At the LAK on r2SCAN geometries level, an O atom (bonded to 1 In and 2 Ga; 2.99 Å from the defect) at an O vacancy holding one H (charge +1; as H on metal; the missing O was bonded to 1 In and 2 Ga; nearest metals Ga at 1.8 Å, In at 2.3 Å, Ga at 3.0 Å, Ga at 3.6 Å and Ga at 3.7 Å) in amorphous InGaO_x (In/Ga = 1/5) (remark: such values missed their lab check; a learned potential made the glass; includes a lasting rearrangement of the glass) shows a quadrupole coupling C_Q of ¹⁷O of 4.72 MHz.

According to DD-PBE0 on HSE06 geometries, Mg at the Si position paired with vanadium at the Si position in 4H-silicon carbide (space group P6₃mc) (4H polytype, charge +1, spin 1, on the hexagonal site of Si and the quasi-cubic site of Si, about Cs symmetry, nucleus: Mg with 4 C at 2.09 to 2.16 Å, part of the defect, 2.12 Å from the atom with the most spin) (remark: the isotropic part lacks core polarization) has an isotropic ²⁵Mg hyperfine coupling a of 8.50 MHz and an axial ²⁵Mg hyperfine coupling b (A∥ = a + 2b) of 1.60 MHz.

At the DD-r2SCAN + one-dimensional multiphonon theory with HSE06 coupling level, Te on O's site in wurtzite ZnO (space group P63mc) (net spin 0 μB at charge +2 and 1 μB at charge +1) (remark: a lower electronic state was found; one vibration describes it poorly; such values missed their lab check badly, and real capture can be far faster) shows a direct multiphonon capture cross-section at 300 K (hole capture at charge +1) of 2.2e-20 cm².

At the LAK on r2SCAN geometries level, hydrogen-doped anatase TiO₂ (I41/amd), 3.12% O-site substitution, 1.8×10²¹ cm⁻³ (periodic charge-neutral doping, pristine r2SCAN lattice constants, SOC not included) (remark: not checked against measurements) shows a number of free electrons per dopant of 1.

At the r2SCAN + harmonic transition-state theory level, an O vacancy near the interface of the (001) face of monoclinic HfO₂ on amorphous SiO₂ (2.2 Å into the amorphous SiO2 from interface 1, total charge 0, reaction: among the atoms of Si-Si + NH3, a step that breaks Si-Si and N-H and forms Hf-O, Hf-N, Hf-O, Si-O and Si-H) (remark: one path at one site in one model; a more direct path may be much lower; only H's modes are counted; no tunnelling; not checked against measurements) shows a kinetic isotope effect on the forward rate, hydrogen over deuterium (at 125 °C) of 4.8, a kinetic isotope effect on the forward rate, hydrogen over deuterium (at 400 °C) of 2.6, a kinetic isotope effect on the reverse rate, hydrogen over deuterium (at 125 °C) of 2.4 and a kinetic isotope effect on the reverse rate, hydrogen over deuterium (at 400 °C) of 1.8.

At the optB86b-vdW on r2SCAN geometries level, Mg dissolved in NbAl₃ (niobium trialuminide) (space group I4/mmm) (chemical-potential range limited by precipitation of the pure elements or by vacancies forming spontaneously, without other compounds as competing phases) (remark: the same calculation in r2SCAN missed its lab check) shows an equilibrium activation energy of diffusion by Al vacancies, from its most stable site (Nb-rich) of 2.60 eV and an equilibrium activation energy of diffusion by Al vacancies, from its most stable site (Al-rich) of 3.16 eV.

At the r2SCAN+rVV10 level, the band of the bend of OH bonded to Si (mixed with the Si-O stretch of OH bonded to Si; motion of the slab's own bonds; the lower in wavenumber of 2 such; one mode per cell) at the reacting site before the step O-SiMe3* + Sn(NMe2)4 → O-Sn(NMe2)3* + SiMe3(NMe2) (earlier: SiMe3(NMe2) binds at O-H and loses NMe2 as HNMe2) on α-cristobalite SiO₂(101) surface with 4.9 single silanol groups per nm² (1.6 nm² surface cell) shows a share of the named motion in the band of 39 %.

At the rev-vdW-DF2 level, Pt(CH3)3Cp adsorbed on Pt(111) (remark: this method missed its lab check on binding energies) shows a harmonic free energy of adsorption at 10 Pa (200 °C) of 0.11 eV, a harmonic free energy of adsorption at 10 Pa (300 °C) of 0.40 eV and a harmonic free energy of adsorption at 10 Pa (400 °C) of 0.68 eV.

At the RPBE on r2SCAN geometries level, vacancy-mediated migration of Mn in Ti₃SiC₂ (titanium silicon carbide) (space group P6₃/mmc) (substitutional on the Si site, paired with V_Si) (remark: not checked against measurements; activation energies built on it missed their lab check) shows a migration barrier (within the (001) plane) of 0.77 eV and a top of the highest hop in which the guest moves (above the lowest guest-vacancy pair) of 0.62 eV.

At the ωB97M(2) with measured sublimation enthalpies and rev-vdW-DF2's formation energy of the solid level, the reaction 2 Ni(dmap)2(g) + 13 Al(CH3)2Cl(g) → Ni2Al3(s) + 7/2 Al(dmap)(CH3)2(g) + 1/2 Al(dmap)Cl2(g) + 6 Al(CH3)Cl2(g) + 13/2 C2H2(g) + 13 H2(g) (dmap: 1-dimethylamino-2-propoxide) (remark: the same calculation in ωB97M-V missed its lab check) shows a reaction enthalpy at 298 K of 9.88 eV.

According to r²SCAN, an interstitial Y impurity in a-Si:H with hydrogen concentration of 10 at.% (charge +2, Fermi level at the gap centre, ⟨lowest-energy site⟩ averaged over the simulation cells) (remark: not checked against measurements; a learned potential made the glass; charge or spin leaves the guest in some cells; the glass settled further in some cells) has a solution energy (against bulk Y) of -1.00 eV and a solution energy (against a free Y atom) of -5.11 eV.

According to r²SCAN, a Zn atom (bonded to 4 O; to 5 O without the defect; 2.21 Å from the defect) at an O vacancy (charge 0; the missing O was bonded to 1 Ga and 3 Zn; nearest metals Ga at 1.4 Å, Zn at 1.6 Å, Zn at 2.2 Å, Zn at 2.3 Å and Zn at 3.2 Å) in amorphous GaZnO_x (Ga/Zn = 1/2) (remark: such values missed their lab check; a learned potential made the glass) has a quadrupole coupling C_Q of ⁶⁷Zn of -28.6 MHz and a field-gradient asymmetry η of 0.49.